Computed values

Crystal & Symmetry & System & experiment & Method & Remark & Result \\
\hline
SnHgAs$_{2}$ & I-42d & (1 0 0) surface plane & - & DFT-r2SCAN & - & E$_{surf}$ 0.56 J/m^2 \\
FeRhIn6 & Pmn21 & - & - & DFT-r2SCAN & - & crystallographic density D$_{x}$ 8.02 g/cm³; decomposition energy ΔE$_{d}$ (compound minus competing phases) 33 meV per atom; atomization energy per atom 3.23 eV per atom; DOS(E$_{F}$) 0.11 per eV per atom \\
Y2Mg4C3Se & P-1 & - & - & DFT-r2SCAN & - & calculated energy band gap 0.00 eV \\
B2 CuPd & Pm-3m & - & - & OFR2 & - & crystallographic density D$_{x}$ 10.85 g/cm³; DOS(E$_{F}$) 0.70 per eV per atom \\
HgFr$_{2}$O$_{2}$ & P4$_{2}$/mnm & - & - & DFT-r2SCAN & - & formation energy from the elements -1.01 eV per atom \\
RuMnTiZr$_{3}$O & F-43m & - & - & a learned potential, on a structure that the potential relaxed and DFT didn't & - & V$_{MLIP}$ (MLIP-relaxed geometry, not DFT-relaxed) 15.64 Å³ per atom; ΔE$_{f}$ with both energy and relaxation from an ML potential instead of DFT -1.111 eV per atom; ΔE$_{MLIP}$ vs. competing phases (MLIP-relaxed, not DFT-relaxed) 22 meV per atom \\
CrPoI & C2/m & - & - & r²SCAN+rVV10 & - & formation energy from the elements -0.42 eV per atom \\
NiSn2Te3 & P3 & - & - & r²SCAN+rVV10 & - & formation energy from the elements -0.20 eV per atom \\
Ga$_{2}$Ni$_{3}$Ge & Pnma & - & - & DFT-r2SCAN & - & atomic volume 13.2 Å³ per atom \\
Pt$_{2}$TiSc & Cm & - & - & DFT-r2SCAN & - & atomic volume 17.2 Å³ per atom \\
P$_{2}$O$_{5}$ & P2$_{1}$/m & - & P2O5 (amorphous): shear modulus 12.1 GPa, Young's modulus 31.1 GPa & r²SCAN+rVV10 & - & modulus of elasticity in shear 23.6 GPa; elastic modulus 57.6 GPa \\
AlZn$_{2}$Au$_{6}$Ag & P4/mmm & - & - & r²SCAN+rVV10 & - & bulk modulus B 146 GPa \\
V$_{2}$Cs$_{2}$Te$_{2}$S & Cmmm & - & - & r²SCAN+rVV10 & - & formation energy from the elements -1.02 eV per atom \\
AgAuO2H2 & P1 & - & - & r²SCAN+rVV10 & - & net magnetic moment μ 0.00 μ_B/atom \\
Zn$_{5}$La$_{4}$P & P2/m & - & - & DFT-r2SCAN & - & atomic volume 24.6 Å³ per atom \\
AgRuV$_{2}$ & P4/mmm & - & - & DFT-r2SCAN & - & crystallographic density D$_{x}$ 8.89 g/cm³; decomposition energy ΔE$_{d}$ (compound minus competing phases) 183 meV per atom; atomization energy per atom 4.72 eV per atom; DOS(E$_{F}$) 0.68 per eV per atom \\
BaSnGe & P-3m1 & - & - & DFT-r2SCAN & - & formation energy from the elements -0.65 eV per atom \\
Bi$_{2}$Ag$_{2}$O$_{3}$ & P2 & - & - & r²SCAN+rVV10 & - & atomic volume 17.6 Å³ per atom \\
MoCuF$_{5}$ & P-1 & start: HSE06 & - & DFT (HSE06) & - & energy gap E$_{g}$ of the HSE06 starting point for one-shot GW 2.18 eV \\
alpha-V$_{2}$O$_{5}$ & - & - & - & r²SCAN+rVV10 & - & modulus of elasticity in shear 39.8 GPa; elastic modulus 102 GPa \\
La3NbS5 & Amm2 & - & - & r²SCAN+rVV10 & - & formation energy from the elements -2.20 eV per atom \\
Nb2Mn2Si & C2/m & - & - & DFT-r2SCAN & the magnetic order is undecided & largest local moment 2.66 μB; magnetization 0.00 T; magnitude of the spin polarisation of the Fermi-level density of states 0.00 %; energy by which FM order is favored over the best competing order -49 meV per magnetic atom \\
double perovskite MnNiLa$_{2}$O$_{6}$ & P2$_{1}$/c & transition: Curie & - & r²SCAN+U linear response & - & magnon band width W$_{mag}$ (linear-response method) 197 meV \\
NbTiRb$_{2}$Se$_{4}$ & P3m1 & double counting: fixed, bands: r2scan, kelvin: 600 & - & r²SCAN+DMFT at 600 K with a fixed double counting, paramagnetic & - & paramagnetic DMFT band gap 0.0 eV; maximum persistent local magnetic moment along one axis in the paramagnetic state (DMFT) 0.54 μB; maximum instantaneous local moment along a single axis (DMFT) 1.68 μB \\